{"formula": "AlN(10-10), with one NH2 on each top Al and one H on each top N", "case": "etch step *NH + HBr(g) → Br (held as an anion, near the surface but with no covalent bond to it) + *NH-H (HBr splitting its H-Br bond), 0.93 nm² cell", "xc": "ωB97M-V//r2SCAN+rVV10", "remark": "not checked against measurements; other bonds change too", "ΔE_rxn (separated reactants → product) [eV]": -1.59}
{"formula": "amorphous In-Ga-Zn-O (In:Ga:Zn = 2:2:1)", "case": "O atom (bonded to 2 In and 2 Ga; 2.44 Å from the defect) at interstitial H (charge +1; as a hydroxyl; nearest metals Ga at 2.3 Å, Ga at 2.4 Å, Ga at 2.6 Å, Zn at 2.7 Å and In at 2.7 Å)", "xc": "DFT-r2SCAN", "remark": "such values missed their lab check; a learned potential made the glass", "oxygen-17 quadrupolar coupling C_Q [MHz]": -2.70, "asymmetry η_Q of the quadrupole coupling tensor": 0.70}
{"formula": "aqueous half-reaction [Sn(OH)3(H2O)3]⁺ + 2 H⁺ + 2 e⁻ ⇌ [Sn(OH)(H2O)3]⁺ + 2 H2O", "xc": "PBE0-D3(BJ)/SMD//B3LYP-D4 with no outer waters", "remark": "the same calculation in ωB97M-V/SMD missed its lab check; the method's mean absolute error on like measurements is 0.38 V", "standard reduction potential on the SHE scale [V]": 0.44}
{"formula": "the reaction CH3CO* → CH3* + CO* on Mo(110)", "xc": "rev-vdW-DF2", "breaking C–C bond length in the transition state [Å]": 2.18, "rigid-slab imaginary frequency at the first-order saddle point, given as a positive number [cm-1]": 445, "Q_ads^TS (Bader, net) [e]": -1.27, "ZPE difference between transition state and initial state [eV]": -0.10}
{"formula": "NiSbSe", "sg": "P2_13", "case": "after r2SCAN structural relaxation", "xc": "r2SCAN with spin–orbit coupling", "resistivity–mean free path product, constant-λ approximation [×10⁻¹⁶ Ω m²]": 22.8}
{"formula": "α-cristobalite SiO2(101) with 4.9 Q³ silanols/nm²", "case": "C atom (bonded to 3 H and C; one of 6 alike) of intact adsorbed Al(iBu)3, at a coverage of 0.61/nm²", "xc": "HSE06 ΔSCF on r2SCAN+rVV10 geometries", "remark": "its lab check passed, but had no case like this", "carbon 1s ionisation energy referred to the adsorbate-free surface's vacuum level after calibration against a single measured line [eV]": 289.54}
{"formula": "clean GaP(001)-2×4 with mixed dimers", "case": "reaction Ga(CH3)3(g) → Ga(CH3)2* + CH3* (dissociative adsorption; Ga(CH3)2 goes to the P atom and CH3 to the Ga atom) at the two atoms of one dimer (bare Ga and bare P), 2.36 nm² cell", "xc": "r2SCAN+rVV10", "remark": "not checked against measurements", "adsorption energy before reaction (negative if bound) [eV]": -0.86, "reaction energy ΔE, separated reactants → product [eV]": -1.40}
{"formula": "beta-trisilicon tetranitride", "case": "oxygen replacing nitrogen (ON), N sublattice position coordinated by 3 Si atoms, mean separation 1.74 Å, total spin magnetization 1 μB (charge state -2), 0 μB (charge state -3), metastable state of the -3 defect", "xc": "DFT-r2SCAN", "remark": "it has rearranged away from the named sites; one charge is never the lowest (negative U); such values missed their lab check", "PL band width W(0 K) for hole capture by the -3 state [eV]": 0.61}
{"formula": "Ta substituting for one Al atom at a depth of 4.0 Å in Al-terminated Al3Ta(110)", "xc": "rev-vdW-DF2", "vertical offset of Ta above the highest atoms of the clean substrate [Å]": -3.90, "Ta displacement from the ideal lattice site [Å]": 0.07, "distance from the Ta atom to its nearest Ta neighbor [Å]": 2.77, "r(Ta–nearest Al) [Å]": 2.84, "atoms-in-molecules (AIM) charge of tantalum [e]": -0.16, "largest shift in a host atom's position [Å]": 0.14}
{"formula": "rocksalt scandium monoantimonide", "case": "after r2SCAN structural relaxation", "xc": "DFT-r2SCAN", "remark": "without dispersion, so weakly bound layers or chains may lie too far apart", "resistivity–mean free path product, constant-λ approximation [×10⁻¹⁶ Ω m²]": 49.7}
{"formula": "the gas-phase reaction OCHNCO → NCHO + CO", "xc": "a collision-limit estimate on PBE0-D3(BJ) with Lindemann falloff", "remark": "not checked against measurements; the products need a change of spin", "log10 of the upper-bound first-order rate constant (s⁻¹) at 300 °C under 100 Pa of N2": -18.5}
{"formula": "H/Ge(001)-(2×1), H-covered everywhere but the reaction site", "case": "reaction SnH4(g) → SnH3* + H* (dissociative adsorption) at the two atoms of one dimer (bare Ge and bare Ge), 2.56 nm² surface cell", "xc": "HSE06-D3(BJ)//r2SCAN+rVV10", "remark": "r2SCAN+rVV10 missed its lab check on barriers", "forward reaction barrier from the adsorbed state [eV]": 0.27, "transition state energy with respect to the isolated reactants [eV]": -0.42, "activation energy of the reverse reaction [eV]": 1.76, "max(E_j − E_i) over all states i and later states j of the reaction path [eV]": 0.27}
{"formula": "CH3CH2CH* → CH3CH2C* + H* on Rh(211)", "xc": "harmonic transition-state theory on RPBE//rev-vdW-DF2", "log10 of the forward rate coefficient in s⁻¹ at 200 °C": 10.1, "log10 of the forward rate coefficient in s⁻¹ at 300 °C": 10.6, "log10 of the forward rate coefficient in s⁻¹ at 400 °C": 10.9, "log10 of the site-normalized backward rate constant in s⁻¹ at unit coverages, 300 °C": 5.7}
{"formula": "wurtzite GaN", "sg": "P63mc", "case": "interstitial H, charge +1, no free-carrier scattering, 1e20 defects/cm³, averaged over directions", "xc": "r2SCAN + T-matrix and Boltzmann transport", "remark": "this method missed its lab check on dopants that give free carriers; the defect's scattering is probably a little low; rough, as an atom is too loosely held to be harmonic", "κ_lat at 300 K with defect-induced IFC changes alone (defect mass set to zero) [W/mK]": 102}
{"formula": "amorphous Al2O3 with 7.2 F per nm²", "case": "etch step HF(g) → F (on 1 Al) + H (on 1 O) (HF splitting its H-F bond, starting over Al and O), 1.11 nm² cell", "xc": "r2SCAN+rVV10", "remark": "one patch of a glass that a learned potential made; the surface is metastable, as it has a lower form", "slab HOMO energy vs. vacuum before the reaction step [eV]": -8.39, "lowest unoccupied orbital energy of the initial slab on the absolute vacuum scale [eV]": -3.91, "difference in outward supercell dipole between the transition state and the starting surface (TS minus surface) [e Å]": -0.03}
{"formula": "dissociative electron ionisation of an isolated MoCl(CO) molecule giving neutral Mo(CO), Cl⁺ and 2 outgoing electrons", "xc": "CCSD(T)//ωB97X-D3(BJ)", "remark": "not checked against measurements", "thermochemical threshold E_th(0 K) [eV]": 17.72}
{"formula": "gas-phase Ru(CO)3(PH3)⁺ production via e⁻ + Ru(CO)4(PH3) → Ru(CO)3(PH3)⁺ + CO + 2e⁻", "xc": "PBE0-D3(BJ)//ωB97X-D3(BJ)", "remark": "not checked against measurements", "thermochemical threshold E_th(0 K) [eV]": 8.40}
{"formula": "one carbon atom introduced into the amorphous Ru50Ta50 structure", "case": "in one cell, at the most stable site, with nearby atoms Ru 2.17, Ta 2.17, Ru 2.18, Ta 2.20, Ta 2.28, Ta 2.31, Ta 2.37 Å away, without zero-point energy", "xc": "DFT-r2SCAN", "remark": "not checked against measurements; a learned potential made the glass", "solution energy at the most stable site (per atom, from diamond) [eV]": -1.03}
{"formula": "platinum dialuminide", "sg": "Fm-3m", "case": "V_Pt–Cl complex", "xc": "RPBE on rescaled r2SCAN geometries", "remark": "not checked against measurements; a lower, broken-up form of the interstitial isn't counted", "log10 of the vacancy concentration per host atom required to trap 50% of the Cl at 100 °C": -50.3, "log10 of the vacancy concentration per host atom required to trap 50% of the Cl at 400 °C": -27.6, "log10 of the vacancy concentration per host atom required to trap 50% of the Cl at 800 °C": -17.1}
{"formula": "Ca-substituted ZnO in the layered hexagonal phase, kept flat, with Ca at 4.17% cation-site occupancy", "case": "relaxed lattice parameters and positions (zero stress), one Zn46Ca2O48 SQS, no configurational averaging", "xc": "r2SCAN+rVV10", "effective CN of Zn": 4.4, "mean interatomic distance from Zn to its bonded neighbors [Å]": 2.027, "effective CN of Ca": 4.9, "mean interatomic distance from Ca to its bonded neighbors [Å]": 2.217, "effective CN of O": 4.4, "mean interatomic distance from O to its bonded neighbors [Å]": 2.032}
{"formula": "O vacancy near the a-HfO2/monolayer-MoS2 interface", "case": "5.2 Å from interface 1 in a-HfO2, coordinated by 4 Hf", "xc": "r2SCAN+rVV10", "remark": "one site in one model; shallow levels aren't counted; a nearby site is lower; a lower state of another sort isn't counted; a lower structure may be missing", "stable charge state across the band gap of monolayer MoS2 [e]": 2}
{"formula": "amorphous-phase InGaZnO4", "case": "Zn atom (with a share of the trapped electrons; neighbours O at 2.05, 2.07 and 2.09 Å; nearest metal Ga at 2.49 Å; 3.54 Å from the defect) at an O vacancy (charge 0; the missing O was bonded to 2 Ga and 1 Zn; nearest metals Ga at 2.3 Å, Zn at 2.7 Å, Ga at 3.1 Å, Ga at 3.2 Å and Zn at 3.5 Å)", "xc": "DFT-r2SCAN", "remark": "a learned potential made the glass; includes a lasting rearrangement of the glass", "change in s-orbital occupation in the atomic sphere relative to the same atom in the defect-free structure": 0.07}
{"formula": "the gas-phase silylation Nb((CH3)3CN)(N(CH3)2)3 + SiH4 → Nb((CH3)3CN)(N(CH3)2)2(SiH3) + HN(CH3)2", "xc": "transition-state theory with Eckart tunneling on ωB97M-V//ωB97X-D3(BJ)", "remark": "not checked against measurements", "log₁₀ reaction probability per collision (100 °C, high-pressure limit)": -19.7, "log₁₀ reaction probability per collision (200 °C, high-pressure limit)": -16.2, "log₁₀ reaction probability per collision (300 °C, high-pressure limit)": -13.9, "log₁₀ reaction probability per collision (400 °C, high-pressure limit)": -12.2}
{"formula": "gas-phase dissociation MoCp2F2 → MoCpF2 + Cp", "xc": "B2GP-PLYP-D3(BJ)//ωB97X-D3(BJ)", "remark": "not checked against measurements; a ground state's spin is unsure", "dissociation energy at 0 K [eV]": 2.92}